Simulation summary

bare amorphous InGaZnO4, Cl atom (bonded to Ga of the surface) of reacted Si2Cl6 (split into Cl5Si2 (on O and Zn) and Cl (on Ga)), coverage 0.86 per nm²; PBEsol ΔSCF on r2SCAN+rVV10 geometries (remark: not checked against measurements; one small patch, and a learned potential made the glass; other products may be lower); core-level Cl 2p3/2 binding-energy shift (relative to Cl bonded to Si in gaseous Si2Cl6): -1.78 eV
amorphous SiO<sub>2</sub> with 4.1 OH per 100 Å² of surface, reaction O-H* + HfCp(NMe2)3 → O-Hf(C5H5)(NMe2)2* + HNMe2 (HfCp(NMe2)3 = (cyclopentadienyl)tris(dimethylamido)hafnium) at a full inhibitor layer of butyl(dimethylamino)dimethylsilane (bound by SiMe2(nBu)(NMe2) + H* → SiC6H15* + C2H7N; 2.1 per nm²), less one molecule per cell,, 1.45 nm² cell; r2SCAN+rVV10 (remark: not checked against measurements; one patch of a glass that a learned potential made; the slab has a lower form); reaction energy (from the separated reactants to the adsorbed products): -2.05 eV; reaction energy (from the separated reactants to the separated products): -1.47 eV
free-standing (111) slab of nonpolar orthorhombic (Pbcn) HfO<sub>2</sub> with 3 cation layers, indexed on a 4.9 × 5.7 × 5.2 Å cell, bare; r2SCAN+rVV10 (remark: not checked against measurements; it may have no barrier to the lower form; only metastable; the k-mesh can miss a band edge); electron affinity (from the bulk band edge, mean of both faces): 2.46 eV
the Σ27 (552)[1-10] symmetric tilt grain boundary in bcc Mo; r²SCAN (remark: this method missed its lab check); grain boundary energy: 2.22 J/m²; excess volume per area: 0.26 Å
bare W(110), reaction [C2H5O]* + HfCl4 → Cl* + [C2H5O]HfCl3 at a full inhibitor layer of ethanol (bound by EtOH → C2H5O* + ½ H2; 6.7 per nm²), less one molecule per cell,, 1.48 nm² cell; rev-vdW-DF2//r2SCAN+rVV10 (remark: not checked against measurements; from a constrained structure, not a true saddle; the reference layer relaxed to a lower form; the top may be a constrained point on the way into the layer); transition-state energy (relative to the separated reactants): 0.84 eV
H/Si(111) (1 ML, on-top sites), ordered monolayer of the alkene C14H28 (Si-H* + R-CH=CH2 → Si-CH2CH2R*, R = dodecyl), 3.91 molecules per nm², 2 per cell; r2SCAN+rVV10 on rev-vdW-DF2 geometries (remark: this kind of calculation missed its lab check; such changes were mostly too negative); change in work function on coating (the step in the vacuum level, with no band bending): -0.75 eV
hydrogen transfer from adsorbed hfac to the Ru(0001) surface to form CF<sub>3</sub>C(O)CC(CF<sub>3</sub>)O* + H*, hfac: hexafluoroacetylacetonate; rev-vdW-DF2; C-H distance in the transition state (breaking bond): 1.61 Å; magnitude of the transition state's imaginary frequency (rigid slab): 866 cm-1; net Bader charge on the adsorbate in the transition state: -1.36 e; zero-point correction to the forward barrier: -0.17 eV